| Crystal | Space group | Case | Functional | Remark | Result |
|---|---|---|---|---|---|
| trigonal HgSnN2 (11-20) | P3m1, No. 156 | film 7.1 angstroms in thickness | LDA | - | E_vac − E_VBM 5.76 eV |
| NbMoSe3Te | P3m1 | S substituting for Se (site 1 of 3), 1 in 12 | rev-vdW-DF2 | doubtful: the cells may differ in a second way, such as a distortion that only some of them made, so their differences needn't come from the stated change | energy of substitution -0.41 eV |
| Zn | Fm-3m | (001) surface, 5.8 Å film | PBEsol | doubtful | mean nearest-neighbor separation 2.703 Å; distance between the top and bottom atomic planes of the slab 3.865 Å; shortest interatomic distance d_min 2.703 Å |
| trigonal InB2N3 | P3m1, No. 156 | Ge_In defect (site 2 of 2), on 1 of 8 sublattice sites | r²SCAN+D3(BJ) | - | energy of substitution -1.69 eV |
| cubic AlGa3As4 | Pm-3m, No. 221 | - | PBEsol | - | length of lattice vector a 5.290 Å |
| Mg2PCl | P3m1 | - | PBE | - | formation energy per atom -1.08 eV per atom |
| frohbergite (iron ditelluride) | - | (010) surface plane, film 12.3 angstroms in thickness | PET-OMat-S (machine-learned potential) | - | surface energy 0.67 J/m² |
| trigonal WSeTe | P3m1, No. 156 | Sc_W defect (site 1 of 4), on 1 of 12 sublattice sites | PBE+D3(BJ) | doubtful | total magnetization of the cell 0.256 μ_B; maximum local spin moment 0.068 μ_B |
| WMo | Imma | - | PBEsol | - | average DOS within approximately ±0.2 eV of the Fermi level 0.520 states/eV per atom; avg. Fermi velocity vF 7.290 10⁵ m/s |
| cubic RuRh3 | Pm-3m, No. 221 | - | PBE | - | bulk modulus B 274 GPa |
| trigonal SnGeSi | P3m1, No. 156 | neutral V_Ge defect (next to 4 Sn), 24-site supercell, all Δμ = 0 relative to the elemental phases | PBEsol | - | defect formation energy 1.32 eV |
| monoclinic Bi2Sb2Se3Te3 | C2/m, No. 12 | atomically thin sheet, 2-layer slab | PBE+D3(BJ) | - | calculated direct band gap 0.412 eV |